{"formula": "Cs3TlCu2Br8", "sg": "P-3m1, no. 164", "xc": "r2SCAN+rVV10", "E_hull [meV atom⁻¹]": 41, "cohesion energy [eV atom⁻¹]": 2.96, "ρ [g/cm3]": 4.58, "formation enthalpy with spin-orbit coupling [eV atom⁻¹]": -1.178}
{"formula": "TiP", "sg": "P6_3/mmc, no. 194", "xc": "r2SCAN meta-GGA", "unscreened plasma frequency [eV]": 2.80, "√⟨v_F²⟩ [×10⁵ m/s]": 3.44, "ρ0λ product [×10⁻¹⁶ Ω m²]": 23.2, "smallest principal plasma frequency [eV]": 2.29, "largest intraband plasma frequency [eV]": 3.03, "product of resistivity and electron mean free path along the most favourable axis [×10⁻¹⁶ Ω m²]": 21.3}
{"formula": "Sr2IrZn", "sg": "R3m, no. 160", "xc": "r2SCAN+rVV10", "mean Bader basin volume V_Bader of Sr [Å^3]": 34.6, "mean Bader basin volume V_Bader of Ir [Å^3]": 38.2, "mean Bader basin volume V_Bader of Zn [Å^3]": 20.4}
{"formula": "Ag2CuGeS4", "sg": "I-4, no. 82", "xc": "r2SCAN meta-GGA", "CIELAB lightness": 49, "color coordinate a*": -10, "b* (CIELAB color)": -5, "chroma (C*ab)": 11}
{"formula": "La8Bi5Se", "sg": "I-4, no. 82", "xc": "r2SCAN+rVV10", "saturation magnetic polarisation Js [T]": 0.058, "spin polarisation P(EF) [%]": -21}
{"formula": "TlZnF6", "sg": "R-3, no. 148", "xc": "HSE06 hybrid DFT", "computed band gap in one spin channel [eV]": 5.23}
{"formula": "RbKHg2BiSb", "sg": "P3m1", "xc": "r2SCAN+rVV10", "shortest Hg–Sb distance [Å]": 2.83, "shortest Hg–Bi distance [Å]": 2.85, "shortest K–Hg distance [Å]": 3.62, "shortest Rb–Bi distance [Å]": 3.84}
{"formula": "UAuSi", "sg": "P-6m2, no. 187", "xc": "r2SCAN meta-GGA", "mean Bader basin volume V_Bader of U [Å^3]": 21.4, "mean Bader basin volume V_Bader of Au [Å^3]": 24.5, "mean Bader basin volume V_Bader of Si [Å^3]": 18.0}
{"formula": "Mo5CoRh6", "sg": "Immm, no. 71", "xc": "r2SCAN meta-GGA", "unscreened plasma frequency [eV]": 4.71, "√⟨v_F²⟩ [×10⁵ m/s]": 4.29, "ρ0λ product [×10⁻¹⁶ Ω m²]": 10.7, "smallest principal plasma frequency [eV]": 4.27, "largest intraband plasma frequency [eV]": 5.11, "product of resistivity and electron mean free path along the most favourable axis [×10⁻¹⁶ Ω m²]": 8.80}
{"formula": "KPbBrF2", "sg": "Cmcm", "xc": "r2SCAN shifted to the HSE06 gap+SOC", "refractive index n along [100] at λ = 589 nm": 1.90, "refractive index nb at 589 nm": 1.85, "refractive index nc at 589 nm": 1.89}
{"formula": "LaPt2Zn3", "sg": "P6/mmm, no. 191", "xc": "r2SCAN meta-GGA", "remark": "metallic, and in good metals electrons carry most of the heat", "electronic thermal conductivity κe at 300 K estimated using the Wiedemann-Franz law [W/m·K]": 57, "ratio of bulk to shear moduli (K/G)": 2.71, "compressional wave velocity [km s⁻¹]": 4.07, "vt [km s⁻¹]": 2.03, "average sound speed v_avg [km s⁻¹]": 2.27, "Debye temperature θD [K]": 258, "theoretical minimum κL [W/m·K]": 0.66}
{"formula": "KBN2H6", "sg": "P21", "xc": "r2SCAN+rVV10", "elastic stiffness C11 [GPa]": 42.5, "elastic stiffness C12 [GPa]": 13.7, "elastic stiffness C13 [GPa]": 10.8, "elastic stiffness C22 [GPa]": 37.2, "elastic stiffness C23 [GPa]": 16.6, "elastic stiffness C33 [GPa]": 18.1}
{"formula": "CsKNaF3", "sg": "P2_1/m, no. 11", "xc": "r2SCAN meta-GGA", "me* [mₑ]": 0.52}
{"formula": "C4H10Cl4O2W", "sg": "Cc, no. 9", "xc": "r2SCAN+rVV10 shifted to the HSE06 gap", "long-wavelength refractive index": 1.76, "high-frequency dielectric constant": 3.09, "refractive index at 589 nm": 1.70, "optical birefringence (λ → ∞)": 0.069, "birefringence Δn at 589 nm": 0.061, "photon energy hν at the 1 per micron onset of direct absorption [eV]": 1.60}
{"formula": "Pu2H2Br3Cl", "sg": "P3m1, no. 156", "xc": "HSE06 hybrid DFT", "computed electronic band gap [eV]": 3.01}
{"formula": "Mg2HfPd3", "sg": "Cmmm, no. 65", "xc": "r2SCAN meta-GGA", "small-sphere absorption in water over the 400–700 nm range [μm²/μm³]": 26, "small-sphere absorption in water over the 700–1350 nm range [μm²/μm³]": 5.3}